Calculated properties

DFT-PBEsol run on FeCoNi₂ (Pmmm), -2% isotropic strain within the (001) plane finished: maximum distance from Ni to its first-shell neighbors = 2.517 Å, out-of-plane strain ε⊥ for the (001) orientation = 1.303 %
DFT-PBE run on Pt₃NiGe₂Si₂ (Pm), +1.2% [010] uniaxial strain finished: maximum distance from Ni to its first-shell neighbors = 3.023 Å, average Poisson strain = -0.419 %
DFT-PBEsol run on NiCoPt₂ (Cmmm), -1% isotropic strain within the (010) plane finished: maximum distance from Ni to its first-shell neighbors = 2.645 Å, out-of-plane strain ε⊥ for the (010) orientation = 1.169 %
DFT-PBEsol run on MnCoPtNi (Pmm2) finished: maximum distance from Ni to its first-shell neighbors = 2.656 Å
DFT-PBEsol run on Ru3Ni (Immm), at 1.5 GPa finished: maximum distance from Ni to its first-shell neighbors = 2.746 Å, change in cell volume = -0.492 %
DFT-PBEsol run on Mn₂PtNi₅ (Cmmm), +2% [100] uniaxial strain finished: maximum distance from Ni to its first-shell neighbors = 2.636 Å, average Poisson strain = -0.698 %
DFT-PBEsol run on CoNiF₄ (P2₁/c), -2.25% [010] uniaxial strain finished: maximum distance from Ni to its first-shell neighbors = 1.999 Å, average Poisson strain = 0.919 %
DFT-PBE run on Li₂NiZrO₄ (C2/m), -2.4% [010] uniaxial strain finished: maximum distance from Ni to its first-shell neighbors = 2.138 Å, average Poisson strain = 0.526 %
DFT-PBE run on Fe₆Co₅Ni (Cmmm), +1% isotropic strain within the (100) plane finished: maximum distance from Ni to its first-shell neighbors = 2.479 Å, out-of-plane strain ε⊥ for the (100) orientation = -1.243 %
DFT-PBE run on Mn₂Fe₂PdNi₃ (Pmmm), -1.5% [010] uniaxial strain finished: maximum distance from Ni to its first-shell neighbors = 2.683 Å, average Poisson strain = 0.574 %
DFT-PBE run on PtNiGeSi (Pmn2₁), +0.8% isotropic strain within the (100) plane finished: maximum distance from Ni to its first-shell neighbors = 2.968 Å, out-of-plane strain ε⊥ for the (100) orientation = -0.962 %
DFT-PBE run on Fe₂Pt₃Ni₃ (Cmmm) finished: maximum distance from Ni to its first-shell neighbors = 2.795 Å
DFT-PBEsol run on TiPtNi₂Si₄ (Pm), +0.75% [001] uniaxial strain finished: maximum distance from Ni to its first-shell neighbors = 2.450 Å, average Poisson strain = -0.350 %
DFT-PBEsol run on MnFe₂Ni₃ (C2/m), -2% [100] uniaxial strain finished: maximum distance from Ni to its first-shell neighbors = 2.494 Å, average Poisson strain = 0.724 %
DFT-PBEsol run on RuNi₃Ge₄ (Pm), +1.2% [001] uniaxial strain finished: maximum distance from Ni to its first-shell neighbors = 2.870 Å, average Poisson strain = -0.387 %
DFT-PBEsol run on Fe2Pt2PdNi3 (Pmm2), -3% uniaxial strain along [001] finished: maximum distance from Ni to its first-shell neighbors = 2.653 Å, average Poisson strain = 1.165 %